First-principles data

crystal, symmetry, case, theory, result
titanium orthosilicate (TiSiO4), Cmmm, ε_biax = +1.5% in the (001) plane, HSEsol, computed band gap 2.59 eV
CdHgS2, P-4m2, -, PET-MAD-S 1.6+D3(BJ) (machine-learned potential), formation energy -0.56 eV per atom
La2ScAlO6, P4/mmm, at p = 3 GPa, DFT-PBE, change in volume -1.678 %
Mo4SSe3Te4, Pm, [010] axis strained uniaxially by -0.8%, r2SCAN+rVV10, "energy relative to the unstrained cell 0.728 meV/atom; uniaxial stress, positive in tension -1.197 GPa"